Computed values

Within GGA-PBEsol, LiSrZnF6 [P312] is found to have a density of states N(E) averaged over approximately E_F ± 0.2 eV of 1.045 states/eV per atom, a modulus of rigidity (Hill average) of 21.14 GPa, a VRH Young's modulus of 56.44 GPa, a c11 of 81.16 GPa, a c12 of 44.71 GPa and a c13 of 44.39 GPa.